Compound & Symmetry & Case & Method & Result \\
\hline
Ca$_{3}$Pd$_{2}$In$_{3}$Ge (10$\bar{1}$0) surface & P$\bar{6}$2m & 19.7 Å film & HSE12s & theoretical band gap 0.00 eV \\
tetragonal B₂CNi₂Sm & #139 & (1 0 0) face, 7.2 Å thick film & GGA-PBEsol & work function 3.88 eV \\